Ag2GaAlTe4 (I-4) was studied in AMSET without the carriers' screening of phonons (r²SCAN's bands fitted to HSE06's, with spin-orbit coupling), where its share of polar phonons in the pure crystal's scattering of holes at 600 K equals 92 %, its ratio of the best axis's peak power factor with holes at 600 K by AMSET to the worst axis's at that doping equals 1.2, its peak power factor with holes at 600 K by AMSET along the best axis equals 17.8 μW/(cm K²), its conductivity with 10¹⁹ holes per cm³ at 600 K by AMSET equals 60 S/cm and its mobility with 10¹⁹ holes per cm³ at 600 K by AMSET equals 38 cm²/(V s).
Sr3Co(CN)3 (P63/m) was studied in AMSET without the carriers' screening of phonons (r²SCAN's bands fitted to HSE06's, with spin-orbit coupling), where its share of polar phonons in the pure crystal's scattering of holes at 600 K equals 88 %, its ratio of the best axis's peak power factor with holes at 600 K by AMSET to the worst axis's at that doping equals 1.2, its peak power factor with holes at 600 K by AMSET along the best axis equals 2.7 μW/(cm K²), its conductivity with 10¹⁹ holes per cm³ at 600 K by AMSET equals 1 S/cm and its mobility with 10¹⁹ holes per cm³ at 600 K by AMSET equals 0.0 cm²/(V s).